First-principles data

AsK2PRb4 [C2/m]
functional: hybrid DFT (HSE06)
average nearest-neighbor distance around As (CN = 11): 3.676 angstrom
average nearest-neighbor distance around P (CN = 11): 3.645 angstrom